Calculated properties

| Formula | Symmetry | System | Theory | Remark | Result |
|---|---|---|---|---|---|
| orthorhombic ZnCuAuRh | Pmmm | - | PBEsol | - | frequency of the lowest Γ-point optical mode (negative values denote imaginary frequencies) 108.6 cm⁻¹; total EPC strength λ 0.237; electron mean free path (EMFP) at 300 K 13.50 nm |
| orthorhombic Al5Ge | Cmmm | - | vdW-DF-C09 | - | density of states within about 0.2 eV of the Fermi energy 0.401 states/eV per atom |
| tetragonal Ni2As | P4/nmm | - | LDA | - | density of states within about 0.2 eV of the Fermi energy 0.883 states/eV per atom |
| tetragonal In2Cu2Ag2TiZr | P-4m2 | - | HSE06 | - | calculated band gap Eg 0.00 eV |
| trigonal Sn6STe5 | P-3m1 | on the lattice of Pb6STe5 | r²SCAN | - | calculated band gap Eg 0.22 eV |
| rhombohedral lanthanum gallium oxide | - | +3.6% uniaxial strain along [1-100], other dimensions held | r²SCAN | without LO-TO splitting | highest-frequency Γ mode without LO–TO splitting 672 cm⁻¹ |
| cubic HgRb2F6 | Fm-3m | - | HISS | doubtful: the run may have ended in a false, metastable or unconverged electronic or spin state; without LO-TO splitting | highest-frequency Γ mode without LO–TO splitting 499 cm⁻¹ |
| cubic FeSc3O | Pm-3m | - | PBEsol | - | density of states within about 0.4 eV of the Fermi energy 1.051 states/eV per atom; spin polarization P close to the Fermi level -3.12 %; maximum phonon frequency at Γ (simulation cell) 495.4 cm⁻¹; maximum site-projected spin moment 2.172 Bohr magnetons |
| orthorhombic MoW3C4 | Pmm2 | - | HISS+SOC | - | density of states within about 0.2 eV of the Fermi energy 0.088 states/eV per atom |
| hexagonal BiAg2Ni3 | P-6m2 | - | r²SCAN | without LO-TO splitting | highest-frequency Γ mode without LO–TO splitting 246 cm⁻¹ |
| trigonal SnGe | P3m1 | - | revTPSS | - | average volume per atom 28.9 Å³/atom |
| cubic In2NiPd | Fm-3m | - | PET-OMAD-S (machine-learned potential) | - | bulk modulus 127 GPa |
| monoclinic Ga3InSc2N6 | Pm | - | SevenNet-l3i5 (machine-learned potential) | - | G_Hill 59.87 GPa; Hill-averaged Young's modulus 162.6 GPa; Poisson's ratio (Hill) 0.358; polycrystalline longitudinal elastic wave velocity vl 6.557 km/s; vt (polycrystal) 3.083 km/s; Debye temperature ΘD from the average sound velocity 465.4 K |
| Pt2Cd3 | P-3m1 | - | r²SCAN | without LO-TO splitting | highest-frequency Γ mode without LO–TO splitting 175 cm⁻¹ |
| tetragonal ZnMgSr2 | P4/mmm | +3.38% shear strain between [100] and [001] | PBEsol+SOC | - | density of states within about 0.2 eV of the Fermi energy 0.751 states/eV per atom; Fermi-surface average of vF 4.203 10⁵ m/s; strain energy 2.568 meV per atom; shear stress 0.772 GPa |
| TaNb3Ni2 | Fmm2 | - | MACE-MPA-0 (machine-learned potential) | - | G_Hill 52.16 GPa; Hill-averaged Young's modulus 144.2 GPa; maximum phonon frequency at Γ (simulation cell) 249.9 cm⁻¹; ΔH_mix relative to Ta2Ni (I4/mcm) and Nb2Ni (I4/mcm) -3.813 meV per atom; Poisson's ratio (Hill) 0.383; polycrystalline longitudinal elastic wave velocity vl 5.233 km/s |
| trigonal Sc2ZnGeO6 | P-3m1 | - | BEEF-vdW | - | enthalpy of formation -2.25 eV atom⁻¹ |
| 1T-PdSe2 | P-3m1 | at 4 GPa | r2SCAN+rVV10 | - | density of states within about 0.2 eV of the Fermi energy 0.387 states/eV per atom; Fermi-surface average of vF 5.868 10⁵ m/s |
| Ti2W | I4/mmm | -1.5% biaxial strain in the (001) plane | PBEsol | - | density of states within about 0.2 eV of the Fermi energy 1.636 states/eV per atom; Fermi-surface average of vF 2.810 10⁵ m/s; strain energy 4.709 meV per atom; direction-averaged in-plane stress σip (positive for tension) -3.529 GPa |
| WNi2 | Immm | -1% biaxial strain in the (001) plane | PBEsol | - | density of states within about 0.2 eV of the Fermi energy 0.593 states/eV per atom; Fermi-surface average of vF 4.138 10⁵ m/s; strain energy 3.912 meV per atom; direction-averaged in-plane stress σip (positive for tension) -5.331 GPa |
| tulameenite (CuPt2Fe) | - | - | HSE06 | - | density of states within about 0.2 eV of the Fermi energy 0.396 states/eV per atom; spin polarization P close to the Fermi level -39.03 %; maximum site-projected spin moment 3.585 Bohr magnetons |
| monoclinic ZnMgO2 | C2/m | at 5 GPa | PET-MAD-S 1.6 (machine-learned potential) | - | average volume per atom 9.3 Å³/atom |
| Hf5Ag | P4/mmm | - | HISS | - | frequency of the lowest Γ-point optical mode (negative values denote imaginary frequencies) 59.90 cm⁻¹ |
| rhombohedral GaCdAsS | R3m | +2% biaxial strain in the (0001) plane | HSE12 | - | calculated band gap Eg 1.54 eV |